Calculated properties

DFT-PBEsol gives the (110) face of Co2MoNb3 (Fmm2, No. 42) (6.4 Å thick) a computed VBM–CBM gap of 0.0 eV.